Computed values

wurtzite aluminum nitride, complex formed by a H interstitial and an Al vacancy (Hᵢ–V_Al), charge -1, spin 1/2, about Cs symmetry, nucleus: N with 4 Al at 1.89 to 1.93 Å, 2.87 Å from the atom with the most spin, mean of 2 alike | hybrid DFT (HSE06) | isotropic ¹⁴N hyperfine coupling a: 4.03 MHz | axial ¹⁴N hyperfine coupling b (A∥ = a + 2b): 2.14 MHz | quadrupole coupling eQVzz/h of ¹⁴N: 0.12 MHz | field-gradient asymmetry η: 0.62 | net spin on the atom (in its Voronoi cell): 0.036 electrons | net s spin on the atom (in its PAW sphere): 0.002 electrons
β-Si3N4 (P63/m), Mg on Si's site next to O on N's site, charge +1, spin 1, on the N site with 3 Si at a mean 1.74 Å, about C1 symmetry, nucleus: N with 3 Si at 1.74 to 1.77 Å, 2.84 Å from the atom with the most spin | r2SCAN on HSE06 geometries (remark: in a test radical the isotropic part was over 25% off the all-electron value) | isotropic ¹⁴N hyperfine coupling a: 4.68 MHz | axial ¹⁴N hyperfine coupling b (A∥ = a + 2b): 3.17 MHz
alpha-gallium nitride, complex formed by a F interstitial and an O-on-N substitution (Fᵢ–O_N), charge +1, spin 1/2, about C1 symmetry, nucleus: N with 4 Ga at 1.93 to 1.96 Å, 2.77 Å from the atom with the most spin | PBEsol on HSE06 geometries (remark: this charge is never the stable one) | isotropic ¹⁴N hyperfine coupling a: 11.1 MHz | axial ¹⁴N hyperfine coupling b (A∥ = a + 2b): 4.84 MHz | quadrupole coupling eQVzz/h of ¹⁴N: 0.17 MHz | net spin on the atom (in its Voronoi cell): 0.093 electrons
c-indium oxide, complex formed by a N-on-O substitution and a N-on-O substitution (N_O–N_O), charge +3, spin 1/2, about C1 symmetry, nucleus: N with 1 N at 1.18 Å and 2 In at 2.34 to 2.45 Å, part of the defect, 1.18 Å from the atom with the most spin | r2SCAN on HSE06 geometries (remark: in a test radical the isotropic part was over 25% off the all-electron value) | isotropic ¹⁴N hyperfine coupling a: 15.9 MHz | axial ¹⁴N hyperfine coupling b (A∥ = a + 2b): 22.8 MHz
sinoite (disilicon dinitride oxide), complex formed by a Si vacancy and an O vacancy (V_Si–V_O), charge -1, spin 1/2, about C1 symmetry, nucleus: N with 2 Si at 1.63 Å, 3.05 Å from the atom with the most spin | PBEsol on HSE06 geometries | isotropic ¹⁴N hyperfine coupling a: 14.4 MHz | axial ¹⁴N hyperfine coupling b (A∥ = a + 2b): 3.56 MHz | net spin on the atom (in its Voronoi cell): 0.080 electrons
c-boron nitride, H interstitial (Hᵢ), charge 0, spin 1/2, about C3v symmetry, nucleus: N with 4 B at 1.51 to 1.57 Å, 1.51 Å from the atom with the most spin, mean of 3 alike | hybrid DFT (HSE06) | isotropic ¹⁴N hyperfine coupling a: -4.84 MHz | axial ¹⁴N hyperfine coupling b (A∥ = a + 2b): 1.46 MHz | quadrupole coupling eQVzz/h of ¹⁴N: 0.77 MHz | field-gradient asymmetry η: 0.64 | net spin on the atom (in its Voronoi cell): 0.013 electrons | net s spin on the atom (in its PAW sphere): -0.002 electrons
sapphire (alumina), complex formed by a H interstitial and a N-on-O substitution (Hᵢ–N_O), charge +1, spin 1/2, about C1 symmetry, nucleus: N with 1 H at 1.03 Å and 4 Al at 1.93 to 2.22 Å, part of the defect and with the most spin | PBEsol on HSE06 geometries | isotropic ¹⁴N hyperfine coupling a: 12.1 MHz | axial ¹⁴N hyperfine coupling b (A∥ = a + 2b): 27.4 MHz | quadrupole coupling eQVzz/h of ¹⁴N: 3.50 MHz | net spin on the atom (in its Voronoi cell): 0.514 electrons